Simulation summary

1. cubic Laves phase CaPd<sub>2</sub>: GGA-PBEsol lattice parameter along the a axis 7.607 Å; vs measured: a = 7.665 Å (C15 Cu2Mg type)
2. tetragonal TaNb<sub>2</sub>C<sub>3</sub> (space group I4/mmm, tetragonal), C<sub>Nb</sub>[0], 30-atom cell: GGA-PBEsol DOS near E<sub>F</sub> (about ±0.4 eV) 0.298 states/eV per atom
3. ZrGeSi (space group F222): PET-OMat-S (machine-learned potential) average volume per atom 17.6 Å³/atom
4. orthorhombic Sr<sub>2</sub>Si(010) surface (space group Pnma, orthorhombic), 10.2 Å film: HSE06@PBE calculated bandgap 0.50 eV